Simulation summary

HSE06+D3 predicts that tetragonal Ba₃PbO₄ (P4mm, tetragonal) (remark: doubtful: the cell and its end members may not have kept one structure) has a PbO–BaO mixing energy (P4/nmm endmembers as reference) of 5.327 meV per atom.
SevenNet-0+D3(BJ) (machine-learned potential) gives tetragonal Ba₃Pb₅O₈ (I4mm, tetragonal) (remark: doubtful: the cell and its end members may not have kept one structure) a PbO–BaO mixing energy (P4/nmm endmembers as reference) of -14.00 meV per atom.